Calculations on TiTaCo3Ag (space group R3m) with PET-OMat-S (machine-learned potential) yield a formation energy of 0.1 eV/atom.
With SCAN, we obtain for AuSb4 (space group I41/a, no. 88) (remark: doubtful: it includes the strain energy of another functional's geometry) a formation energy of 0.1 eV/atom.
Calculations on Cr2As (space group Fm-3m, no. 225) with PET-OMat-S (machine-learned potential) (remark: not the ground state) yield a formation energy of 0.2 eV/atom.
Calculations on Al4CuNi (space group P3m1, no. 156) with SCAN (remark: doubtful: it includes the strain energy of another functional's geometry) yield a formation energy of -0.2 eV/atom.
With MACE-MPA-0 (machine-learned potential), we obtain for Al4Zn3LiCa2 (space group P-4m2, no. 115) a formation energy of -0.2 eV/atom.
Calculations on BAl2P2As (space group P3m1, no. 156) with PET-MAD-S 1.6 (machine-learned potential) yield a formation energy of -0.4 eV/atom.
With PBEsol, we obtain for Ti2ScLiO6 (space group R3, no. 146) a formation energy of -3.1 eV/atom.
With PET-OMAD-S+D3(BJ) (machine-learned potential), we obtain for BeHg2PbTe4 (space group R3m, no. 160) a formation energy of 0.0 eV/atom.
Calculations on Cd3FeLu4 (space group P4/mmm, no. 123) with r²SCAN yield a formation energy of -0.2 eV/atom.
Calculations on Au7CoSi2 (space group I4/mmm, no. 139) with LAK (remark: doubtful: it includes the strain energy of another functional's geometry) yield a formation energy of 0.2 eV/atom.
Calculations on BaHfSb2O8 (space group C2/m) with MACE-MPA-0 (machine-learned potential) yield a formation energy of -2.3 eV/atom.
With HSE06, we obtain for SnGe8Si3 (space group P3m1, no. 156) (remark: doubtful: it includes the strain energy of another functional's geometry) a formation energy of 0.1 eV/atom.
Calculations on AlB2N2As (space group P3m1, no. 156) with PET-MAD-S 1.6 (machine-learned potential) yield a formation energy of -0.5 eV/atom.
Calculations on Sc2BaTe4O12 (space group P-1, no. 2) with PBEsol yield a formation energy of -2.0 eV/atom.
With AM05, we obtain for TlPdSr (space group P-62m, no. 189) a formation energy of -0.5 eV/atom.
Calculations on Mo3TiS2Se6 (space group P3m1, no. 156) with MACE-MPA-0 (machine-learned potential) (remark: doubtful: it includes the strain energy of another functional's geometry) yield a formation energy of -0.8 eV/atom.
With r²SCAN-L, we obtain for Ge5Te7 (space group C2/m) (remark: doubtful: it includes the strain energy of another functional's geometry) a formation energy of 0.0 eV/atom.
With r²SCAN, we obtain for baddeleyite-type TiO2 (space group P21/c) a formation energy of -3.3 eV/atom. Experimentally, TiO2 (phase not stated) has a formation enthalpy of -939.7 kJ/mol, or -3.246 eV/atom (298.15 K).
With RPA@r²SCAN, we obtain for cubic AlLaO3 a formation energy of -3.6 eV/atom. In experiments on La2Al2O6 (R-3c), the formation enthalpy is -3588 kJ/mol (298 K).
Calculations on Au2SrBaS2F2 (space group P4mm, no. 99) with PBEsol yield a formation energy of -1.9 eV/atom.
With r²SCAN, we obtain for Ti2ZrSrO7 (space group C2, no. 5) a formation energy of -3.5 eV/atom.
Calculations on CdSnO2 (space group P21/m, no. 11) with PBEsol yield a formation energy of -1.2 eV/atom.
Calculations on NiFe3Zr2 (space group R-3m, no. 166) with r²SCAN (remark: not the ground state) yield a formation energy of -0.2 eV/atom.
With LDA, we obtain for CdInBr3 (space group Pnma) a formation energy of -1.1 eV/atom.